DFT results

Task: estimate the r2SCAN+rVV10 result for tetragonal ordered AlSb0.5As0.5 in P-4m2, No. 115.
Answer: E_form -0.39 eV per atom